BiIn in #129 was studied in r2SCAN, from the optical spectrum, where its Drude plasma frequency equals 4.08 eV. Within DFT (r2SCAN), Al$_{3}$Zr$_{5}$ in #193 is found to have a hyperbolic bandwidth of 0.00 eV, a CIELAB chroma of 10, a CIELAB L* of 82, an a* (+ red, − green) of -2, a b* value of 10 and a minimum plasma frequency over polarization directions of 2.10 eV. RuSiTc$_{2}$V$_{2}$ in #65 was studied in DFT (PBEsol), where its magnetization M equals 0.00 Bohr magnetons per atom. KLiBr2 in R-3m was studied in the Bethe-Salpeter equation (on r2SCAN's bands), where its lowest singlet exciton binding energy from the Bethe–Salpeter equation equals 0.708 eV, its energy offset ΔE of the lowest optically bright exciton from the lowest singlet state equals 0.000 meV, its energy of the first non-dark singlet exciton relative to the lowest singlet equals 0.000 meV, its total oscillator strength per unit volume of the lowest-energy bright exciton equals 5.79 per nm³, its lowest bright exciton oscillator strength for optimally polarised light equals 8.7 per nm³ and its exciton singlet–triplet splitting equals 134.6 meV. S$_{2}$SnZn in #60 was studied in DFT (r2SCAN), where its formation energy equals -0.69 eV/atom. Within DFT (r2SCAN), B2 CaHg is found to have a D$_{calc}$ of 7.55 g/cm^3, an E$_{hull}$ (compound itself excluded from the hull) of -74 meV per atom, a cohesion energy of 1.88 eV/atom and an electronic density of states at the Fermi level N(E$_{F}$) of 0.54 per eV per atom. Na$_{2}$O$_{3}$Te in #14 was studied in DFT (r2SCAN), where its κ$_{L}$ along the highest-κ direction at 300 K (r2SCAN, BTE) equals 1.96 W/mK, its r2SCAN BTE mean free path Λ$_{50}$ at 50% thermal conductivity accumulation at 300 K equals 15.2 nm, its mean κ$_{lat}$ at 300 K with no phonon–isotope scattering (r2SCAN phonon BTE) equals 1.86 W/mK and its four-phonon scattering rate of heat-carrying phonons normalized to their total rate at 300 K (Boltzmann equation, r2SCAN functional) equals 12 %. Within DFT (r2SCAN), Na$_{6}$SbSn in #187 is found to have a formation energy of -0.37 eV/atom. Within r2SCAN with independent particles and HSE06's gap, LiSr2ReO6 in R-3 is found to have an ion-clamped dielectric constant within the independent-particle approximation (IPA) of 4.92, a ν$_{d}$ of 13.1, a polarization anisotropy of the absorption onset of 0.01 eV, a theoretical maximum solar cell efficiency for a film 500 nm thick of 1.1 % and an α(589 nm) of 0.00 per μm. CaOs$_{2}$Si$_{2}$ in #139 was studied in DFT (r2SCAN), where its magnetization M equals 0.00 Bohr magnetons per atom. Within DFT (r2SCAN), Na$_{3}$OPS$_{3}$ in #36 is found to have a formation energy of -1.41 eV/atom. Within r2SCAN+rVV10, AgCl$_{6}$Rb$_{2}$Tl in #225 is found to have a formation energy of -1.49 eV/atom. LiSi in Cmcm was studied in DFT (r2SCAN), where its D$_{calc}$ equals 1.67 g/cm^3, its cohesion energy equals 3.24 eV/atom and its electronic density of states at the Fermi level N(E$_{F}$) equals 0.221 per eV per atom. In experiments on LiSi (I41/a), the density is 1.852 g/cm³. S$_{4}$Se$_{2}$Sn$_{3}$ in #12 was studied in r2SCAN+rVV10, where its calculated bandgap equals 1.20 eV. Within r2SCAN+rVV10, TlCu2Se2 in I4/mmm is found to have a minimum plasma frequency over polarization directions of 2.08 eV, a solar absorptance of a flat surface of 61 %, a Q$_{LSP}$ (−ε′/ε″) at 633 nm of 0.00 and a reflectance at 633 nm of 28 %. Within DFT (r2SCAN), AlB$_{6}$Mg$_{2}$ in #191 is found to have a magnetization M of 0.00 Bohr magnetons per atom. Within DFT (r2SCAN), K2CN2 in Cmc21 is found to have a formation energy of -0.57 eV/atom. Within DFT (r2SCAN), NiO$_{4}$Zn$_{2}$ in #65 is found to have a magnetization M of 0.00 Bohr magnetons per atom. Within r2SCAN+rVV10, P$_{2}$Pb$_{2}$Se$_{6}$ in #148 is found to have an electron band mass of 0.36 m₀. chalcostibite CuS$_{2}$Sb was studied in r2SCAN+rVV10, where its electron band mass equals 0.61 m₀. TlBa2NbO6 in Fm-3m was studied in DFT (r2SCAN), where its high-frequency dielectric constant ε$_{∞}$ (r2SCAN) equals 5.05. Within DFT (r2SCAN), CaLi$_{2}$P$_{2}$ in #139 is found to have a maximum phonon frequency ω$_{max}$ at the Gamma point (no NAC) of 445 cm⁻¹, a min. optical phonon freq. of 123 cm⁻¹ and an RMS phonon frequency of 294 cm⁻¹. AgS$_{7}$Sm$_{3}$Sn in #173 was studied in DFT (r2SCAN), where its optical dielectric constant equals 7.13, its frequency of the lowest Γ-point optical mode equals 33 cm⁻¹, its maximum zone-center phonon frequency with LO-TO splitting equals 399 cm⁻¹ and its average frequency ω$_{avg}$ of the polar lattice vibrations equals 160 cm⁻¹. Within DFT (r2SCAN), K$_{2}$NiP in #187 is found to have a D$_{calc}$ of 2.47 g/cm^3, a cohesion energy of 2.79 eV/atom and an electronic density of states at the Fermi level N(E$_{F}$) of 0.32 per eV per atom. AgBiHgI$_{6}$ in #5 was studied in r2SCAN+rVV10, where its formation energy equals -0.39 eV/atom. Within isotropic Eliashberg theory in PBEsol, CuSiZr$_{4}$ in #97 is found to have an isotropic Migdal–Eliashberg critical temperature of 2.0 K. Ga$_{2}$HgTe$_{4}$ in #112 was studied in DFT (r2SCAN), where its D$_{calc}$ equals 6.14 g/cm^3 and its cohesion energy equals 2.53 eV/atom. Experimentally, Ga2HgTe4 (tetragonal defect chalcopyrite type, I-4) has a density of 6.42 g/cm³ (directly measured density). anti-ReO3 Cu$_{3}$N (temperature: 300, doping: 20) was studied in a constant relaxation time in r2SCAN, where its S (n-type, 10²⁰ cm⁻³, 300 K, constant τ) equals -98 μV/K and its thermopower at 300 K for hole doping of 10²⁰ cm⁻³ within the constant scattering time approximation equals 190 μV/K. Na3Hg6Sn4F23 in P1 was studied in r2SCAN with independent particles and HSE06's gap, where its ion-clamped dielectric constant within the independent-particle approximation (IPA) equals 3.03, its polarization anisotropy of the absorption onset equals 0.02 eV, its theoretical maximum solar cell efficiency for a film 500 nm thick equals 0.8 % and its α(589 nm) equals 0.00 per μm. Within r2SCANh, BaNbO$_{6}$Ta in #7 is found to have a magnetization M of 0.00 Bohr magnetons per atom. Within phonons alone in r2SCAN, at 300 K, SbTeTh in #139 is found to have a r2SCAN electron mean free path at 300 K of 6.8 nm. LiAgCrO4 in R3 was studied in hybrid DFT (HSE06), where its calculated bandgap equals 3.02 eV.